DFT results

r²SCAN run on TaNbVN3 (space group Pm, monoclinic) finished: lattice constant a = 4.988 Å, lattice constant b = 2.893 Å, lattice constant c = 8.434 Å, density = 10.01 g/cm³, mean distance to the nearest neighbour = 2.159 Å, β of the conventional cell = 90.01 °
PBE run on Pb2HfTiO6 (space group Pmm2, orthorhombic) finished: lattice constant a = 4.054 Å, lattice constant b = 8.012 Å, lattice constant c = 4.287 Å, density = 8.786 g/cm³, mean distance to the nearest neighbour = 2.054 Å, shortest distance from Pb to its first shell of neighbours = 2.504 Å
PBEsol run on ZrTiO4 (space group P21/m, monoclinic) finished: lattice constant a = 6.176 Å, lattice constant b = 3.623 Å, lattice constant c = 6.685 Å, density = 4.954 g/cm³, mean distance to the nearest neighbour = 1.905 Å, β of the conventional cell = 114.5 °; vs observed: ZrTiO4 (orthorhombic, Pbcn): density 5.15 g/cm³ (theoretical density from unit cell)
LDA run on ZrTiN2 (space group P3m1, trigonal) finished: lattice constant a = 3.086 Å, lattice constant c = 15.09 Å, density = 6.687 g/cm³, mean distance to the nearest neighbour = 2.164 Å, shortest distance from Zr to its first shell of neighbours = 2.233 Å, longest distance from Zr to its first shell of neighbours = 2.238 Å
PBEsol run on A15 Cr3Si finished: lattice constant a = 4.472 Å, density = 6.837 g/cm³, mean distance to the nearest neighbour = 2.302 Å; vs observed: a = 4.564 Å (A15, X-ray diffraction), density 6.53 g/cm³ (A15)
PBE+D3(BJ) run on Hf2TaS3Se3 (space group P3m1, trigonal) finished: lattice constant a = 3.570 Å, lattice constant c = 17.76 Å, density = 7.378 g/cm³, mean distance to the nearest neighbour = 2.558 Å, shortest distance from Se to its first shell of neighbours = 2.628 Å, longest distance from Se to its first shell of neighbours = 2.656 Å
PBEsol run on AgCdSb (space group F-43m) finished: lattice constant a = 6.539 Å, density = 8.126 g/cm³, mean distance to the nearest neighbour = 2.831 Å
PBEsol run on O3-type NaCrS2 (space group R-3m, rhombohedral) finished: lattice constant a = 3.538 Å, lattice constant c = 19.23 Å, density = 3.324 g/cm³, mean distance to the nearest neighbour = 2.505 Å, shortest distance from Cr to its first shell of neighbours = 2.401 Å, longest distance from Cr to its first shell of neighbours = 2.401 Å; vs observed: a = 3.541, c = 19.35 Å (caswellsilverite), density 3.3 g/cm³ (caswellsilverite, calculated from cell, X-ray)
PBE run on Ca2Hg3Si (space group R-3m, rhombohedral) finished: lattice constant a = 5.904 Å, lattice constant c = 14.57 Å, density = 8.038 g/cm³, mean distance to the nearest neighbour = 3.118 Å
LDA run on Sn2SSe (space group P4/mmm, tetragonal), P = 2 GPa finished: lattice constant a = 4.065 Å, lattice constant c = 5.750 Å, density = 6.090 g/cm³, mean distance to the nearest neighbour = 2.874 Å, mean distance from the Sn site to its 6 nearest neighbours = 2.875 Å
PBEsol run on SnSi4Ge5 (space group R3m, rhombohedral), +2% equibiaxial strain in (0001) finished: lattice constant a = 4.070 Å, lattice constant c = 48.68 Å, density = 4.238 g/cm³, mean distance to the nearest neighbour = 2.423 Å, shortest distance from Si to its first shell of neighbours = 2.384 Å, longest distance from Si to its first shell of neighbours = 2.464 Å
PBEsol run on Fe4AsP (space group P4mm), +2.4% biaxial strain in the (001) plane finished: lattice constant a = 3.575 Å, lattice constant c = 5.586 Å, density = 7.660 g/cm³, mean distance to the nearest neighbour = 2.254 Å, shortest distance from Fe to its first shell of neighbours = 2.231 Å, longest distance from Fe to its first shell of neighbours = 2.695 Å